monoclinic HfO2 [P2_1/c, no. 14], Nb–Si complex (Nb_Hf–Si_Hf), charge 0, C1 symmetry, local vibrational mode: the 2nd highest of 2, mainly a stretch of O-Si; PBEsol at r2SCAN's lattice (remark: its lab check passed, but had no case like this; may lie within the host's longitudinal optical band); wave number within the harmonic approximation: 833 1/cm